With r²SCAN, we obtain for substitutional Cl on the S site in Hg2ZnSTe2 [#119] (substituted fraction x = 1/5) (remark: doubtful) a ΔE_sub of -0.24 eV.

Calculations on Cu substituting for Zn (site 5 of 6) in Zn6STe5 [Pm] (1 in 12) with HSE06 (remark: doubtful: it includes the strain energy of another functional's geometry) yield a ΔE_sub of 1.38 eV.